Calculated properties

Q: What does PBE0-D3(BJ) give for the gas-phase reaction TiCp(OiPr)3 → TiCp(OH)(OiPr)2 + propene (remark: not checked against measurements)?
A: The reaction enthalpy at 298 K is 81.9 kJ/mol and the reaction entropy at 298 K and 1 bar is 178 J/(mol K).

Q: What does PW6B95-D3(BJ)//ωB97X-D3(BJ) give for the abstraction AlH(CH₃)₂(g) + H(g) → AlH(CH₂)(CH₃)(g) + H₂(g)?
A: The enthalpy of reaction at 298 K is -22.2 kJ/mol.